DFT results

Compound  System  Theory  Remark  Result
the reaction Si2H6* → SiH3SiH2* + H* on Ir(211) precovered with 12.8 F per nm²  1.09 nm² cell  r²SCAN+rVV10//rev-vdW-DF2  the same calculation in rev-vdW-DF2 missed its lab check on clean surfaces' barriers; the layer rearranges into a higher form than its reference, and a lower one may exist; a pose with a barely broken bond is lower; an adsorbed state may be short-lived; it may split as it lands; the barrier may be too low, as DFT didn't follow the whole path; an earlier saddle may be higher  reaction barrier measured from the adsorbed reactant 0.21 eV
reaction Rh(C2H4)2(acac)* → Rh(C2H4)2* + acac* on Rh(111) precovered with 1.3 acac per nm²  1.57 nm² cell, acac: acetylacetonate  rev-vdW-DF2  this method missed its lab check on clean surfaces' barriers  reaction barrier measured from the adsorbed reactant 0.56 eV; transition-state destabilisation relative to the clean surface, both energies referenced to the gas (positive = less stable) 0.28 eV